First-principles data

At the r2SCAN+rVV10 level, a bilayer of ZrSSe (S-Zr-Se from the bottom) on SnSe2 in AbC AbC stacking (sites lettered from the bottom, anions in capitals, strained to a common lattice) (remark: not checked against measurements) shows an interlayer distance between facing atomic planes of 3.090 angstrom, an out-of-plane potential difference (top minus bottom, in vacuum) of -69.0 mV, a rigid-layer shear mode frequency of 15.4 cm-1, a wavenumber of the rigid-layer breathing mode of 30.6 cm-1 and an interlayer electron transfer (bottom to top) of -0.56 ×10¹² cm⁻².
According to r2SCAN+rVV10, an AbbA BccB-stacked parallel GaS bilayer (at -4% biaxial strain, sites lettered from the bottom, anions in capitals) (remark: not checked against measurements) has an interlayer distance between facing atomic planes of 3.239 angstrom, an out-of-plane potential difference (top minus bottom, in vacuum) of -12.3 mV, a rigid-layer shear mode frequency of 14.7 cm-1, a wavenumber of the rigid-layer breathing mode of 29.3 cm-1, an interlayer electrostatic potential difference (top minus bottom, averaged over each layer's atoms) of -12.4 mV and an interlayer electron transfer (bottom to top) of 0.45 ×10¹² cm⁻².
According to rev-vdW-DF2, a bilayer of GaSe-type Ga2SSe (Se-Ga-Ga-S from the bottom) on PtSe2 in AbC AbbA stacking (sites lettered from the bottom, anions in capitals, strained to a common lattice) (remark: not checked against measurements; sensitive to the choice of valence shells) has an interlayer distance between facing atomic planes of 3.036 angstrom.
At the r2SCAN+rVV10 level, a ZrS2-supported HfSSe layer (Se-Hf-S upward) in AbC AcB registry (sites lettered from the bottom, anions in capitals, strained to a common lattice) (remark: not checked against measurements) shows an interlayer distance between facing atomic planes of 3.126 angstrom, an out-of-plane potential difference (top minus bottom, in vacuum) of 113.0 mV, a rigid-layer shear mode frequency of 15.2 cm-1, a wavenumber of the rigid-layer breathing mode of 34.1 cm-1 and an interlayer electron transfer (bottom to top) of -1.86 ×10¹² cm⁻².
According to r2SCAN+rVV10, BP on MoSSe (Se-Mo-S from the bottom) in AbA Ba stacking (sites lettered from the bottom, anions in capitals, strained to a common lattice) (remark: not checked against measurements) has an interlayer distance between facing atomic planes of 3.515 angstrom, an out-of-plane potential difference (top minus bottom, in vacuum) of -633.7 mV, a rigid-layer shear mode frequency of 11.7 cm-1, a wavenumber of the rigid-layer breathing mode of 52.2 cm-1 and an interlayer electron transfer (bottom to top) of -5.14 ×10¹² cm⁻².
At the DFT (LDA) level, a SnSSe (S-Sn-Se from the bottom) on GaSe bilayer in AbbA BaC stacking (sites lettered from the bottom, anions in capitals, strained to a common lattice) (remark: not checked against measurements) shows an interlayer distance between facing atomic planes of 2.946 angstrom, an out-of-plane potential difference (top minus bottom, in vacuum) of 141.2 mV, a rigid-layer shear mode frequency of 16.1 cm-1 and a wavenumber of the rigid-layer breathing mode of 29.1 cm-1.
According to optB86b-vdW, a SnS2-supported HfSSe layer (S-Hf-Se upward) in AbC AcB registry (sites lettered from the bottom, anions in capitals, strained to a common lattice) (remark: not checked against measurements; sensitive to the choice of valence shells) has an interlayer distance between facing atomic planes of 3.037 angstrom.
According to rev-vdW-DF2, parallel AbC AbC-stacked bilayer PbBr2 (CdI2-type) (sites lettered from the bottom, anions in capitals) (remark: not checked against measurements; sensitive to the choice of valence shells) has an interlayer distance between facing atomic planes of 2.942 angstrom.
According to r2SCAN+rVV10, a bilayer of GaSe-type GaInSe2 (Se-Ga-In-Se from the bottom) in AbbA CaaC stacking (sites lettered from the bottom, anions in capitals) has an interlayer distance between facing atomic planes of 3.225 angstrom, a rigid-layer shear mode frequency of 12.2 cm-1 and a wavenumber of the rigid-layer breathing mode of 23.3 cm-1.
According to r2SCAN+rVV10, a bilayer of PtSSe (S-Pt-Se from the bottom) in AbC AcB stacking (sites lettered from the bottom, anions in capitals) has an interlayer distance between facing atomic planes of 2.966 angstrom, a rigid-layer shear mode frequency of 16.8 cm-1 and a wavenumber of the rigid-layer breathing mode of 26.8 cm-1.
According to rev-vdW-DF2, a parallel bilayer of GaSe-type AlS in AbbA BccB stacking (sites lettered from the bottom, anions in capitals) (remark: not checked against measurements) has an interlayer distance between facing atomic planes of 3.171 angstrom, an out-of-plane potential difference (top minus bottom, in vacuum) of 9.2 mV, a rigid-layer shear mode frequency of 20.3 cm-1, a wavenumber of the rigid-layer breathing mode of 40.7 cm-1 and an interlayer electrostatic potential difference (top minus bottom, averaged over each layer's atoms) of 8.2 mV.
At the r2SCAN+rVV10 level, a bilayer of MoSiGeN4 (N-Ge-N-Mo-N-Si-N from the bottom) on WSi2N4 in AbBcBbA BaAcAaB stacking (sites lettered from the bottom, anions in capitals, strained to a common lattice) (remark: not checked against measurements) shows an interlayer distance between facing atomic planes of 2.841 angstrom, an out-of-plane potential difference (top minus bottom, in vacuum) of 636.4 mV, a rigid-layer shear mode frequency of 21.9 cm-1, a wavenumber of the rigid-layer breathing mode of 31.9 cm-1 and an interlayer electron transfer (bottom to top) of -1.37 ×10¹² cm⁻².
At the DFT (LDA) level, a parallel bilayer of GaSe-type AlSe on GaSe in AbbA BccB stacking (sites lettered from the bottom, anions in capitals, strained to a common lattice) (remark: not checked against measurements) shows an interlayer distance between facing atomic planes of 3.145 angstrom, an out-of-plane potential difference (top minus bottom, in vacuum) of 29.0 mV, a rigid-layer shear mode frequency of 14.4 cm-1 and a wavenumber of the rigid-layer breathing mode of 26.9 cm-1.
At the rev-vdW-DF2 level, a bilayer of GaSe-type Ga2SSe (S-Ga-Ga-Se from the bottom) in AbbA BaaB stacking (sites lettered from the bottom, anions in capitals) (remark: not checked against measurements; sensitive to the choice of valence shells) shows an interlayer distance between facing atomic planes of 3.210 angstrom.
According to r2SCAN+rVV10, an antiparallel bilayer of CdI2-type PbCl2 in AbC AcB stacking (sites lettered from the bottom, anions in capitals) has an interlayer distance between facing atomic planes of 2.674 angstrom, a rigid-layer shear mode frequency of 18.8 cm-1 and a wavenumber of the rigid-layer breathing mode of 26.2 cm-1.
At the optB86b-vdW level, a bilayer of α-In2Se3-type In2S3 (fourfold side up) on α-In2Se3-type In2S3 (fourfold side down) in AbBcA BaCcB stacking (under a vertical pressure of 4 GPa, sites lettered from the bottom, anions in capitals) (remark: not checked against measurements; a layer's own planes slip at some shifts, so it may keep its form only by symmetry) shows an interlayer distance between facing atomic planes of 2.467 angstrom, an out-of-plane potential difference (top minus bottom, in vacuum) of 25.0 mV, a rigid-layer shear mode frequency of 26.3 cm-1, a wavenumber of the rigid-layer breathing mode of 44.6 cm-1 and an interlayer electrostatic potential difference (top minus bottom, averaged over each layer's atoms) of 23.9 mV.
At the DFT (LDA) level, a bilayer of H-MoSeTe (Te-Mo-Se from the bottom) on H-MoSeTe (Se-Mo-Te from the bottom) in AbA BaB stacking (sites lettered from the bottom, anions in capitals) (remark: not checked against measurements) shows an interlayer distance between facing atomic planes of 3.339 angstrom, a rigid-layer shear mode frequency of 22.5 cm-1 and a wavenumber of the rigid-layer breathing mode of 29.2 cm-1.
According to r2SCAN+rVV10, a bilayer of GaSe-type GaInS2 (S-Ga-In-S from the bottom) on ZrS2 in AbC AccA stacking (sites lettered from the bottom, anions in capitals, strained to a common lattice) (remark: not checked against measurements) has an interlayer distance between facing atomic planes of 3.086 angstrom, an out-of-plane potential difference (top minus bottom, in vacuum) of -406.0 mV, a rigid-layer shear mode frequency of 17.1 cm-1, a wavenumber of the rigid-layer breathing mode of 34.1 cm-1 and an interlayer electron transfer (bottom to top) of -0.89 ×10¹² cm⁻².
At the rev-vdW-DF2 level, a bilayer of GaSe-type GaInS2 (S-Ga-In-S from the bottom) on GaSe-type GaInS2 (S-In-Ga-S from the bottom) in AbbA BaaB stacking (sites lettered from the bottom, anions in capitals) (remark: not checked against measurements) shows an interlayer distance between facing atomic planes of 3.110 angstrom, a rigid-layer shear mode frequency of 14.6 cm-1 and a wavenumber of the rigid-layer breathing mode of 28.6 cm-1.
At the rev-vdW-DF2 level, a bilayer of GaSe-type In2SeTe (Se-In-In-Te from the bottom) in AbbA BccB stacking (sites lettered from the bottom, anions in capitals) (remark: not checked against measurements; sensitive to the choice of valence shells) shows an interlayer distance between facing atomic planes of 3.082 angstrom.
According to DFT (LDA), a bilayer of GaSe-type GaInS2 (S-Ga-In-S from the bottom) on GaSe in AbbA BccB stacking (sites lettered from the bottom, anions in capitals, strained to a common lattice) (remark: not checked against measurements) has an interlayer distance between facing atomic planes of 3.003 angstrom, an out-of-plane potential difference (top minus bottom, in vacuum) of -421.0 mV, a rigid-layer shear mode frequency of 15.9 cm-1 and a wavenumber of the rigid-layer breathing mode of 26.6 cm-1.